DFT results

Re6CoNi (P-6m2), on the lattice of Cu6CoNi; LDA (VWN); computed band-gap energy 0.0 eV